Within rev-vdW-DF2 with spin-orbit coupling, a bilayer of α-In2Se3-type Ga2Te3 (fourfold side down) on α-In2Se3-type Ga2Te3 (fourfold side up) in AcBbA BaAcB stacking (sites lettered from the bottom, anions in capitals) (remark: not checked against measurements; rough, as the gap is nearly or fully closed; a layer's own planes slip at some shifts, so it may keep its form only by symmetry) is found to have an Ev(Γ) vs. top-surface vacuum level of -5.158 eV, a VBM weight on layer 1 from the bottom of 50 %, a VBM weight on layer 2 from the bottom of 50 %, a CBM with respect to the top-surface vacuum level (at 0.96 of the distance from Γ to M) of -5.106 eV, a proportion of the conduction-band-edge state localised in layer 1 from the bottom of 50 % and a proportion of the conduction-band-edge state localised in layer 2 from the bottom of 50 %.

AbC BaC-stacked PtSSe on PtSe2, with PtSSe ordered Se-Pt-S from the bottom (sites lettered from the bottom, anions in capitals, strained to a common lattice) was studied in rev-vdW-DF2 (remark: not checked against measurements), where its valence band edge referenced to the upper vacuum level equals -6.103 eV and its E_CBM − E_vac (top side) equals -5.409 eV.